r2SCAN gives Y2ZrO5 (#62) (600 K) a median mean free path of heat-carrying phonons of 15 nm, a median group velocity of heat-carrying phonons of 3.7 km s⁻¹ and a median τ of heat-carrying phonons of 3.6 ps. r2SCAN gives Sr2Ca2P2O (I4/mmm) (at 300 K) a cutoff frequency for 50% of the phonon heat transport of 55 cm⁻¹ and a cutoff frequency for 90% of the phonon heat transport of 236 cm⁻¹. r2SCAN and r2SCAN+rVV10 predicts that CuAlGeTe4 (#82) (remark: signs depend on the cell's orientation) has an ionic contribution to the electro-optic coefficient r63 of 0.81 pm/V, an ionic contribution to the electro-optic coefficient r41 of 0.56 pm/V, an ionic contribution to the electro-optic coefficient r51 of 1.32 pm/V and an ionic contribution to the electro-optic coefficient r13 of 0.11 pm/V. r2SCAN gives B2 PrMg a superconducting gap Δ neglecting 4f magnetic moments of 0.17 meV, a relative variation of the superconducting energy gap with 4f local moments excluded of 42 %, a superconducting penetration depth λL (4f moments omitted) of 70 nm, a superconducting coherence length without 4f magnetic moments of 290 nm, an electronic specific heat coefficient γ including electron-phonon enhancement of 8.0 mJ/(K² mol of formula units) and a N(EF) for both spins of 1.10 per eV per atom. r2SCAN predicts that NaHf2(AsO4)3 (R-3c) has a highest LO frequency of the IR-active modes of 1041 cm⁻¹. r2SCAN+U and HSE06 gives Ba2MnSi2O7 (#113) (remark: signs depend on the cell's orientation) an e14 of 0.03 C m⁻² and an e36 of -0.13 C m⁻². r2SCAN + spin-orbit coupling predicts that BaYCuSeS2 (#63) has a ratio of a-axis electrical conductivity to relaxation time at 900 K without doping of 0.0029 ×10¹⁸ per Ω m s, an intrinsic electrical conductivity in the b direction divided by the relaxation time at 900 K of 0.00080 ×10¹⁸ per Ω m s and an intrinsic c-axis conductivity per unit relaxation time (σc/τ) at T = 900 K of 0.0013 ×10¹⁸ per Ω m s. r2SCAN+rVV10 and r2SCAN predicts that CdZn4Te4S (Imm2) has a Frohlich constant for electrons of 0.299, a conduction-band polaron binding energy of 8.2 meV, an electron polaron mass of 0.13 m_e, an αh of 0.580, a polaron binding energy for holes of 16 meV and an average longitudinal optical (LO) phonon energy of 27 meV. r2SCAN predicts that Cu2ScAlO4 (#164) has a per-axis rms displacement of Cu atoms from equilibrium at 298 K of 0.107 Å, a per-axis rms displacement of Sc atoms from equilibrium at 298 K of 0.077 Å, a per-axis rms displacement of Al atoms from equilibrium at 298 K of 0.067 Å and a per-axis rms displacement of O atoms from equilibrium at 298 K of 0.073 Å. r2SCAN gives the O 1s photoelectron line of InVO4 (#63) (reference: IrO2, in space group 136) a core-level-to-VBM binding energy difference of 527.98 eV, a binding energy shift ΔEB of -2.02 eV, an initial-state contribution to the core-level shift of -3.34 eV and a final-state contribution to the core-level shift of 1.32 eV. r2SCAN+rVV10 predicts that K2ZnTe2 (#72) (300 K) has an upper cut-off frequency enclosing 50% of the integrated spectral thermal conductivity κ(ω) for 100 nm grains of 32 cm⁻¹ and an upper cut-off frequency enclosing 90% of the integrated spectral thermal conductivity κ(ω) for 100 nm grains of 86 cm⁻¹. r2SCAN predicts that BaPt2S4 (#11) (600 K) has a κL along a of 1.4 W/m·K, a b-axis lattice thermal conductivity of 2.1 W/m·K and a lattice thermal conductivity κl in the c direction of 0.91 W/m·K. r2SCAN predicts that Na2CeS3 (C2/m) has a sodium phonon band centre of 146 cm⁻¹, a cerium phonon band centre of 129 cm⁻¹ and a sulfur phonon band centre of 201 cm⁻¹. r2SCAN predicts that rock-salt TbN has an average longitudinal optical (LO) phonon energy of 63 meV. r2SCAN predicts that Ca4BiAsO (I4mm) (remark: signs depend on the cell's orientation) has an electro-optic tensor element r13 of 1.58 pm/V, an electro-optic tensor element r33 of -0.40 pm/V and an electro-optic tensor element r51 of 0.39 pm/V. r2SCAN predicts that K2C2O4 (#55) has a maximum phonon frequency of 1724 cm⁻¹, a highest LO phonon frequency at Γ of 1724 cm⁻¹, an average phonon frequency of 503 cm⁻¹, a TD derived from the average phonon frequency of 964 K, a largest phonon band gap of 438 cm⁻¹ and a zero-point energy correction of 93.5 meV atom⁻¹. r2SCAN predicts that KTb2CuS4 (#63) (300 K) has a median phonon group velocity (heat-carrying modes, κ_max direction) of 1.6 km s⁻¹ and a median lifetime of heat-carrying phonons along the direction of highest thermal conductivity of 14 ps. r2SCAN predicts that tetragonal MoB (600 K) has a cutoff frequency for 50% of the phonon heat transport of 149 cm⁻¹ and a cutoff frequency for 90% of the phonon heat transport of 208 cm⁻¹. r2SCAN predicts that Li16Ta2ON8 (#148) has a per-axis rms displacement of Li atoms from equilibrium at 0 K of 0.081 Å, a per-axis rms displacement of Ta atoms from equilibrium at 0 K of 0.027 Å, a per-axis rms displacement of O atoms from equilibrium at 0 K of 0.057 Å and a per-axis rms displacement of N atoms from equilibrium at 0 K of 0.056 Å. r2SCAN predicts that Zr3WN6 (#36) has a largest electro-optic tensor element rij of 3.81 pm/V, a maximum n³r of 95.6 pm/V and a largest electro-optic n³r normalised to the permittivity along the field of 3.37 pm/V. r2SCAN+U gives Sr3V2O6 (P-1) a per-axis rms displacement of Sr atoms from equilibrium at 0 K of 0.038 Å, a per-axis rms displacement of V atoms from equilibrium at 0 K of 0.039 Å and a per-axis rms displacement of O atoms from equilibrium at 0 K of 0.058 Å. r2SCAN+rVV10 gives rhombohedral CsGeCl3 (R3m) a per-axis rms displacement of Cs atoms from equilibrium at 298 K of 0.200 Å, a per-axis rms displacement of Ge atoms from equilibrium at 298 K of 0.137 Å and a per-axis rms displacement of Cl atoms from equilibrium at 298 K of 0.208 Å. r2SCAN predicts that CaBiSbO6 (P-31c) (at 300 K) has a cutoff frequency for 50% of the phonon heat transport of 60 cm⁻¹ and a cutoff frequency for 90% of the phonon heat transport of 178 cm⁻¹. r2SCAN predicts that MgZn7O8 (#156) has a phonon free energy at 50 K of 61 meV atom⁻¹, a phonon free energy at 100 K of 59 meV atom⁻¹, a phonon free energy at 200 K of 49 meV atom⁻¹, a phonon free energy at 298 K of 31 meV atom⁻¹, a phonon free energy at 600 K of -61 meV atom⁻¹ and a phonon free energy at 1000 K of -240 meV atom⁻¹. r2SCAN predicts that Ga2(SeO4)3 (#148) has a highest LO frequency of the IR-active modes of 1009 cm⁻¹. r2SCAN+rVV10 and r2SCAN gives Cs2Zn3S4 (#72) a band center of the strongest IR absorption of 200 cm⁻¹, an intensity of the strongest IR band of 465 km/mol, a total infrared intensity of 2144 km/mol and a highest LO frequency of the IR-active modes of 330 cm⁻¹. r2SCAN+rVV10 gives CsPaOS2 (#11) (300 K) a κL along a of 0.63 W/m·K, a b-axis lattice thermal conductivity of 2.2 W/m·K and a lattice thermal conductivity κl in the c direction of 0.34 W/m·K. r2SCAN + spin-orbit coupling predicts that electrons in Ba2DyBiO6 (Fm-3m) has a largest ratio of power factor to scattering time at room temperature of 11 ×10¹⁰ W/(m K² s), a largest ratio of power factor to scattering time at 600 K of 28 ×10¹⁰ W/(m K² s) and a largest ratio of power factor to scattering time at 900 K of 47 ×10¹⁰ W/(m K² s). r2SCAN+rVV10 predicts that BaSrAs4 (#6) (300 K) (remark: metallic, and in good metals electrons carry most of the heat; the lattice part leaves out scattering by electrons, so may be too high) has an intragrain lattice thermal conductivity along a for a grain size of 100 nm of 1.4 W/m·K, a b-axis lattice thermal conductivity of a single 100 nm grain of 3.2 W/m·K and a grain-interior phonon thermal conductivity parallel to c at 100 nm grain size of 0.92 W/m·K. r2SCAN gives Pr(HCO2)3 (#160) a maximum phonon frequency of 3036 cm⁻¹, an average phonon frequency of 826 cm⁻¹, a TD derived from the average phonon frequency of 1584 K, a largest phonon band gap of 1336 cm⁻¹, a zero-point energy correction of 153.5 meV atom⁻¹ and a specific heat cv at 298 K of 0.638 J/g·K. r2SCAN + spin-orbit coupling gives MgCd7Te8 (#216) an intrinsic Seebeck coefficient at 600 K with DOS scattering of -961 μV/K and an intrinsic Seebeck coefficient at 900 K with DOS scattering of -639 μV/K. r2SCAN gives CsBrF6 (#148) a highest LO frequency of the IR-active modes of 589 cm⁻¹.